When a neutral V_Ag center in Ag2CdO4 in I4_1/amd (28 atoms per supercell) is calculated with SCAN, the largest spin moment on one atom is 0.585 μB.
When an atomically thin sheet of FePS3 in C2/m (1L) is calculated with rev-vdW-DF2, the largest spin moment on one atom is 3.217 μB.
We ran r²SCAN on N substituting for O (site 3 of 4) in Y2TaNbO8 in P2 (12.5% N) (remark: doubtful) and found that its largest spin moment on one atom is 0.486 μB.
When a P_S center in a sheet of InS (5.56% P doping) is calculated with PBEsol, the largest spin moment on one atom is 0.179 μB.
When a neutral As vacancy (next to 1 Ga and 3 In) in In2GaAlAs4 in R3m (32-atom cell) is calculated with r²SCAN, the largest spin moment on one atom is 0.099 μB.
When the (010) surface of LiCoF4 in P21/c (4.8 Å film) is calculated with r²SCAN (remark: not the ground state), the largest spin moment on one atom is 2.945 μB.
When MnZnOS in P3m1 is calculated with PBE, the largest spin moment on one atom is 4.325 μB.
When an atomically thin sheet of Cr2Br5Cl is calculated with PBE, the largest spin moment on one atom is 2.730 μB.
We ran r²SCAN on EuIn2Bi2 (10-10) in P-3m1 (film thickness 13.9 Å) and found that its largest spin moment on one atom is 6.924 μB.
When a neutral V_Na center (site 1 of 2) in Na2NiTiO4 in P2/m (32 atoms per supercell) is calculated with vdW-DF-C09 (remark: doubtful: the cell's symmetry or starting geometry may have kept it from a lower structure), the largest spin moment on one atom is 1.455 μB.
When orthorhombic YMnO3 (100) in Pnma (film thickness 11.2 Å) is calculated with PBEsol, the largest spin moment on one atom is 3.070 μB.
When a sheet of MnZnBr4 in P2/m (1 layer) is calculated with rev-vdW-DF2, the largest spin moment on one atom is 4.389 μB.